Computed values

(10-11)-oriented D019 Mn3Sn surface, terminated by 2 Mn, with MnSn beneath
functional: r2SCAN
mean E_surf: 1.30 J m-2
half the trace of the mean surface stress tensor (tensile positive): 0.5 N/m

Sr3BiN (Pm-3m, #221), H_i
functional: DD-RSH-CAM
(0/+) donor level above the valence band: 0.96 eV
(0/+) donor level below the conduction band: 0.00 eV